Simulation summary

tetragonal ordered K₀.₅Na₀.₅H (P4/mmm) was studied in DFT-r2SCAN, where its magnetic moment equals 0.00 μ_B/atom.

Within DFT-r2SCAN, B2 HgLa is found to have a magnetic moment of 0.19 μ_B/atom.

Within DFT-PBE, tetragonal MnK₄AsCl₃ (P4/nmm) is found to have a magnetic moment of 0.00 μ_B/atom.

Within DFT-r2SCAN, cubic Al₁₆Rh₇Hf₆ (Fm3̄m) is found to have a magnetic moment of 0.00 μ_B/atom.

Within DFT-r2SCAN, TlGd3O6 (C2/m) is found to have a magnetic moment of 0.00 μ_B/atom.

Within r²SCAN+U, CoSnO3 (R-3) is found to have a magnetic moment of 0.00 μ_B/atom.

Within DFT-r2SCAN, orthorhombic RhLi₇ (Cmm2) is found to have a magnetic moment of 0.00 μ_B/atom.

orthorhombic PdFr₂Br₄ (Cmce) was studied in r²SCAN+rVV10, where its magnetic moment equals 0.00 μ_B/atom.